the CsCl-type OsAl (2 3 1) planar fault (initial APB vector 1/2[1 1̄ 1], final vector ≈ [0.65 -0.62 0.57]) was studied in r2SCAN meta-GGA (remark: not checked against measurements; it slid to another displacement vector as it relaxed), where its antiphase boundary energy equals 0.501 J/m².